Calculated properties

* hexagonal-diamond Ge (P63/mmc): Tersoff (force field) C44 53.63 GPa, VRH Poisson's ratio 0.195, calculated Vickers hardness (empirical relation) 8.770 GPa, vL (polycrystal) 5.362 km/s, transverse sound velocity vt of the polycrystalline aggregate 3.301 km/s, Debye characteristic temperature from elastic data 383.4 K; vs measured: Ge (Fd-3m): Poisson's ratio 0.28, longitudinal speed of sound 5400 m/s; Ge (cubic, Fd-3m): transverse speed of sound 3.207 km/s (0 K); Ge (diamond, Fd-3m): Knoop hardness 780 kgf/mm² (300 K), Debye temperature 374 K (300 K)
* AgTaO₃ (Pm-3m, no. 221): r²SCAN C44 68.34 GPa, VRH Poisson's ratio 0.306, vL (polycrystal) 6.354 km/s, transverse sound velocity vt of the polycrystalline aggregate 3.360 km/s, Debye characteristic temperature from elastic data 482.4 K